{"formula": "InGa5AlSb7", "sg": "Cm", "case": "neutral Sb-on-Ga antisite (site 4 of 5), 28-atom cell", "xc": "r²SCAN", "average outward movement of the atoms coordinating the defect site [Å]": 0.271, "largest host-atom relaxation distance [Å]": 0.353}
{"formula": "NaGaGeO4", "sg": "I-4", "xc": "B3PW91", "calculated maximum gap around the Fermi energy [eV]": 5.508, "calculated energy separation between the highest filled and lowest empty states [eV]": 5.508}